formula & symmetry & case & method & remark & calculated bandgap [eV] & observed \\
\hline
FeMgO$_{4}$ & Pnc2, #30 & lattice fixed to that of MgRuO$_{4}$ & HSE06 & doubtful: it relaxed to a cell whose proportions differ from the given one's by over 8% & 1.35 & - \\
Co$_{2}$SrAs$_{2}$ & I4/mmm, #139 & - & HSE06 & doubtful: it relaxed to a cell whose proportions differ from the given one's by over 8% & 0.00 & - \\
ordered Ge$_{0.7}$Si$_{0.3}$ & Imm2, #44 & - & HSE06 & - & 0.92 & - \\
KLiSn2Br6 & R3 & - & DD-RSH-CAM & - & 4.02 & - \\
Sr$_{3}$SSe$_{2}$ & P$\bar{3}$m1, #164 & - & HSE06 & - & 3.15 & - \\
AlNiCo$_{2}$ & P4/mmm, #123 & uniaxial strain ε = -3% along [110] & PBEsol+DMFT & - & 0.00 & - \\
Al2PSb & Pmc21 & +1% biaxial strain in the (001) plane, other dimensions held & HSE06 & - & 1.44 & - \\
huanzalaite (WMgO$_{4}$) & - & ε$_{biax}$ = -2% in the (001) plane & mBJ & - & 4.59 & unstrained WMgO4 (wolframite, P2/c): band gap = 4.06 eV (direct, optical absorption) \\
HfTi$_{2}$C & P6$_{3}$/mmc, #194 & - & optB86b-vdW & - & 0.00 & - \\
ScZr$_{3}$Sb$_{2}$ & P$\bar{4}$m2, #115 & - & HSE06 & - & 0.00 & - \\
Sn$_{2}$Al$_{3}$CuY$_{3}$ & P$\bar{6}$2m, #189 & - & HSE06 & - & 0.00 & - \\
Ti$_{3}$C & R$\bar{3}$c, #167 & lattice fixed to that of Ti$_{3}$O & HSE06 & - & 0.00 & - \\